compound	symmetry	case	functional	result
Ba₃Al₂S₆	C2/c	calculated at 300 K	r2SCAN+rVV10	phonon thermal conductivity 1.1 W/mK; isotopically pure κ_ph 1.1 W/mK; κ_ph with boundary scattering for 100 nm grains 0.82 W/mK; thermal diffusivity α (lattice only) 0.76 mm²/s; C_V 1.40 MJ/(m³ K); mode-heat-capacity-weighted average anharmonic linewidth as a percentage of frequency 2.8
CaMg₂F₆	C2/m	calculated at 600 K	r2SCAN	phonon thermal conductivity 2.8 W/mK; isotopically pure κ_ph 2.8 W/mK; κ_ph with boundary scattering for 100 nm grains 2.5 W/mK; thermal diffusivity α (lattice only) 0.93 mm²/s; C_V 3.02 MJ/(m³ K); mode-heat-capacity-weighted average anharmonic linewidth as a percentage of frequency 8.0
CuFe2Rh3S8	R3m	at 300 K	r2SCAN	lattice thermal conductivity along the a axis 11 W/mK; lattice contribution to the b-axis thermal conductivity 11 W/mK; lattice thermal conductivity κ_l in the c direction 7.7 W/mK
ZnInAlSe4	I-4	at 300 K	r2SCAN+rVV10	phonon thermal conductivity 6.5 W/mK; isotopically pure κ_ph 6.7 W/mK; κ_ph with boundary scattering for 100 nm grains 3.3 W/mK; thermal diffusivity α (lattice only) 4.3 mm²/s; C_V 1.52 MJ/(m³ K); mode-heat-capacity-weighted average anharmonic linewidth as a percentage of frequency 0.90
RbNdSe₂	R3̄m	calculated at 300 K	r2SCAN+rVV10	lattice thermal conductivity along the a axis 3.8 W/mK; lattice contribution to the b-axis thermal conductivity 3.8 W/mK; lattice thermal conductivity κ_l in the c direction 2.1 W/mK
SrMnSn	P4/nmm	at 300 K	r2SCAN	phonon thermal conductivity 4.0 W/mK; isotopically pure κ_ph 4.1 W/mK; κ_ph with boundary scattering for 100 nm grains 2.8 W/mK; thermal diffusivity α (lattice only) 2.8 mm²/s; C_V 1.43 MJ/(m³ K); mode-heat-capacity-weighted average anharmonic linewidth as a percentage of frequency 0.93
chromium(II) orthosilicate	Fddd	calculated at 600 K	r2SCAN+U	lattice thermal conductivity along the a axis 6.6 W/mK; lattice contribution to the b-axis thermal conductivity 3.1 W/mK; lattice thermal conductivity κ_l in the c direction 9.5 W/mK
La2Hf2O5Se2	I4/mmm	at 600 K	r2SCAN	lattice thermal conductivity along the a axis 4.9 W/mK; lattice contribution to the b-axis thermal conductivity 4.9 W/mK; lattice thermal conductivity κ_l in the c direction 1.7 W/mK
CaAu₂F₈	I422	calculated at 300 K	r2SCAN	phonon thermal conductivity 2.4 W/mK; isotopically pure κ_ph 2.4 W/mK; κ_ph with boundary scattering for 100 nm grains 1.8 W/mK; thermal diffusivity α (lattice only) 1.1 mm²/s; C_V 2.31 MJ/(m³ K); mode-heat-capacity-weighted average anharmonic linewidth as a percentage of frequency 2.9
defect-spinel aluminum sulfide	-	calculated at 300 K	r2SCAN	lattice thermal conductivity along the a axis 6.2 W/mK; lattice contribution to the b-axis thermal conductivity 6.2 W/mK; lattice thermal conductivity κ_l in the c direction 5.8 W/mK
Ba₂AlRuO₆	R3̄m	calculated at 600 K	r2SCAN	phonon thermal conductivity 2.8 W/mK; isotopically pure κ_ph 2.8 W/mK; κ_ph with boundary scattering for 100 nm grains 2.4 W/mK; thermal diffusivity α (lattice only) 0.95 mm²/s; C_V 2.97 MJ/(m³ K); mode-heat-capacity-weighted average anharmonic linewidth as a percentage of frequency 4.0
LaAlSe₂	Pm	calculated at 600 K	r2SCAN	lattice thermal conductivity along the a axis 2.4 W/mK; lattice contribution to the b-axis thermal conductivity 3.2 W/mK; lattice thermal conductivity κ_l in the c direction 2.7 W/mK
BiMgO3	R3	at 300 K	r2SCAN	phonon thermal conductivity 3.5 W/mK; isotopically pure κ_ph 3.5 W/mK; κ_ph with boundary scattering for 100 nm grains 2.3 W/mK; thermal diffusivity α (lattice only) 1.3 mm²/s; C_V 2.66 MJ/(m³ K); mode-heat-capacity-weighted average anharmonic linewidth as a percentage of frequency 3.1
FeSiP₃O₁₁	R3̄c	calculated at 300 K	r2SCAN+U	phonon thermal conductivity 4.0 W/mK; isotopically pure κ_ph 4.0 W/mK; κ_ph with boundary scattering for 100 nm grains 2.9 W/mK; thermal diffusivity α (lattice only) 1.9 mm²/s; C_V 2.07 MJ/(m³ K); mode-heat-capacity-weighted average anharmonic linewidth as a percentage of frequency 1.6
AcBrClF	R3m	calculated at 600 K	r2SCAN+rVV10	lattice thermal conductivity along the a axis 1.6 W/mK; lattice contribution to the b-axis thermal conductivity 1.6 W/mK; lattice thermal conductivity κ_l in the c direction 0.32 W/mK
Zn₂GeSiN₄	I4̄	calculated at 600 K	r2SCAN	phonon thermal conductivity 22 W/mK; isotopically pure κ_ph 23 W/mK; κ_ph with boundary scattering for 100 nm grains 9.4 W/mK; thermal diffusivity α (lattice only) 6.6 mm²/s; C_V 3.41 MJ/(m³ K); mode-heat-capacity-weighted average anharmonic linewidth as a percentage of frequency 1.3
gallium(II) sulfide	R3̄m	calculated at 600 K	r2SCAN+rVV10	lattice thermal conductivity along the a axis 15 W/mK; lattice contribution to the b-axis thermal conductivity 15 W/mK; lattice thermal conductivity κ_l in the c direction 1.3 W/mK
PrPS₄	I4₁/acd	calculated at 300 K	r2SCAN	lattice thermal conductivity along the a axis 2.2 W/mK; lattice contribution to the b-axis thermal conductivity 2.2 W/mK; lattice thermal conductivity κ_l in the c direction 2.3 W/mK
FeIn₂TeSe₃	P1	calculated at 600 K	r2SCAN+rVV10	phonon thermal conductivity 1.5 W/mK; isotopically pure κ_ph 1.5 W/mK; κ_ph with boundary scattering for 100 nm grains 1.1 W/mK; thermal diffusivity α (lattice only) 1.0 mm²/s; C_V 1.43 MJ/(m³ K); mode-heat-capacity-weighted average anharmonic linewidth as a percentage of frequency 3.1
samarium arsenate	I4₁/amd	calculated at 600 K	r2SCAN	phonon thermal conductivity 5.3 W/mK; isotopically pure κ_ph 5.4 W/mK; κ_ph with boundary scattering for 100 nm grains 4.2 W/mK; thermal diffusivity α (lattice only) 2.0 mm²/s; C_V 2.73 MJ/(m³ K); mode-heat-capacity-weighted average anharmonic linewidth as a percentage of frequency 3.0
BaMg2Si2O7	C2/c	at 600 K	r2SCAN	phonon thermal conductivity 1.4 W/mK; isotopically pure κ_ph 1.4 W/mK; κ_ph with boundary scattering for 100 nm grains 1.3 W/mK; thermal diffusivity α (lattice only) 0.50 mm²/s; C_V 2.78 MJ/(m³ K); mode-heat-capacity-weighted average anharmonic linewidth as a percentage of frequency 7.9
YMnInSe3	P21/m	at 300 K	r2SCAN+rVV10	lattice thermal conductivity along the a axis 0.42 W/mK; lattice contribution to the b-axis thermal conductivity 1.0 W/mK; lattice thermal conductivity κ_l in the c direction 0.49 W/mK
InGaF6	R-3	at 300 K	r2SCAN	lattice thermal conductivity along the a axis 5.8 W/mK; lattice contribution to the b-axis thermal conductivity 5.8 W/mK; lattice thermal conductivity κ_l in the c direction 8.1 W/mK
NaNdO₂	I4₁/amd	calculated at 300 K	r2SCAN	lattice thermal conductivity along the a axis 6.1 W/mK; lattice contribution to the b-axis thermal conductivity 6.1 W/mK; lattice thermal conductivity κ_l in the c direction 5.3 W/mK